First-principles data

NaCdSb (sodium cadmium antimonide) (Pbca), temperature: 300 by Boltzmann equation in PET-MAD, on a structure that the potential relaxed and DFT didn't → MLIP-BTE fraction of phonon thermal conductivity arising from intermode tunneling at 300 K 19.00 %, 4-phonon scattering normalised by total scattering for heat-transporting modes at 300 K (phonon Boltzmann equation, MLFF) 9.0 %, phonon mean free path at 50% cumulative lattice thermal conductivity at 300 K (BTE, machine-learning potential) 23.5 nm, κ_L along a at 300 K (MLIP, BTE) 0.97 W/mK, BTE-calculated LTC along the b axis at 300 K using a machine-learning force field (MLFF) 0.87 W/mK, lattice thermal conductivity κ_L in the c direction at 300 K from the phonon BTE with a machine learning interatomic potential 0.85 W/mK